crystal, symmetry, functional, result
TiO, P1, r2SCAN+U, energy separation between the spin-up and spin-down valence band maxima 0.33 eV; opposite-spin CBM relative to the overall CBM 0.23 eV
AuSnTe3Y, "Cmcm, orthorhombic", r2SCAN+rVV10, interband absorption onset energy 0.97 eV; solar energy absorption of an opaque layer 52 %; visible light transmittance of a 10 nm film 17 %; hyperbolic window width 0.00 eV; interband ε2 averaged over 800–2500 nm 3.3
Br8Cu2Ni, "P-1, triclinic", r2SCAN+U+rVV10 shifted to the HSE06 gap, n at 589 nm along the indicatrix axis 34° from the crystallographic c axis 2.04; refractive index at 589 nm for light polarized at 24° to b 2.23; real part of the refractive index at 589 nm with the electric field 23° off the a axis 3.53
Tl4Se2S, Cmcm, r2SCAN+rVV10, Tl 6s orbital occupancy per atom 1.7; occupied Tl 6s band center relative to the Fermi level -5.35 eV; Tl 6p orbital occupancy per atom 1.1; Se 4p orbital occupancy per atom 4.5; occupied Se 4p band center relative to the Fermi level -2.55 eV; S 3p orbital occupancy per atom 4.5
As3Cs2, "Fmmm, orthorhombic", GW (G0W0@r2SCAN), calculated minimum vertical gap between the valence and conduction bands 1.57 eV; Z factor at the valence band edge 0.74; QP weight at the CBM 0.75; calculated electronic band gap Eg with SOC included 1.55 eV; calculated smallest direct gap including spin–orbit coupling (SOC) 1.57 eV
Ca2CoNiO6, "I4/m, tetragonal", r2SCAN, average cobalt spin moment with its induced spin polarisation included 2.99 μB
CoMgNi, "Imma, orthorhombic", r2SCAN, average QTAIM atomic volume of Mg 5.7 Å3; average QTAIM atomic volume of Co 16.4 Å3; average QTAIM atomic volume of Ni 17.5 Å3
CaGa2LaPd4, "P-6m2, hexagonal", r2SCAN, reflection dip wavelength λ_dip 510 nm; reflectivity at the bottom of the spectral dip 40 %
V2NiRh3, Cmmm, r2SCAN, magnetic moment 0.21 μB/atom
CoIr2Ti3, "Cmmm, orthorhombic", r2SCAN, density of states at the Fermi level with spin-orbit coupling 0.44 per eV per atom; cohesive energy with SOC 6.01 eV per atom
AsCaGa, "Cmcm, orthorhombic", r2SCAN, Vzz at the Ca nucleus 0.92 ×10²¹ V/m²; asymmetry parameter η of the Ca EFG tensor 0.33; abs(CQ) for Ca 0.904 MHz; highest Ca NQR frequency 0.192 MHz; Vzz at the Ga nucleus 8.18 ×10²¹ V/m²; asymmetry parameter η of the Ga EFG tensor 0.89
O3-NaO2Sc, "R-3m, rhombohedral", r2SCAN shifted to the HSE06 gap, ordinary index no at 589 nm (E ⊥ c) 1.90; c-axis refractive index at 589 nm 1.79
La2Sb2Y, "P4/mbm, tetragonal", r2SCAN+rVV10, shear modulus G 32.6 GPa; E-modulus 83.0 GPa; Poisson's ratio (μ) 0.27; density ρ 6.44 g/cc; K 61.1 GPa; universal anisotropy index A^U 0.50
BCuSSe, "I212121, orthorhombic", r2SCAN+SOC, valence-band spin splitting Δv 31 meV; valence-band linear Rashba/Dresselhaus spin-splitting coefficient 0.44 eV Å; conduction-band spin splitting 8 meV
Ni3Cu3Zn2, Pmmm, r2SCAN, small-sphere absorption in water over the 400–700 nm range 17 μm²/μm³; small-sphere absorption in water over the 700–1350 nm range 4.4 μm²/μm³
B10Ni19Y3, "C2/m, monoclinic", r2SCAN, C44 69.8 GPa; C55 97.5 GPa; C66 87.5 GPa; C15 17.9 GPa; C25 -2.6 GPa; C35 -16.4 GPa